Compound & System & Method & Remark & Zero-point energy contribution to the activation energy from the adsorbed state [eV] & Zero-point energy correction to the transition-state energy, relative to the separated reactants [eV] & Zero-point energy correction to the pre-reaction adsorption energy [eV] \\
\hline
fluorinated monoclinic HfO$_2$($\bar{1}$11) surface at a F coverage of 18.3 nm⁻² & ligand transfer F* + SiHCl(CH3)2 → Cl* + SiHF(CH3)2, which hands Cl to a top Hf atom (originally bonded to 5 F and 3 O), 1.31 nm² cell & r²SCAN+rVV10 & the starting site has a lower form; the surface is metastable, as it has a lower form & -0.02 & 0.03 & 0.04 \\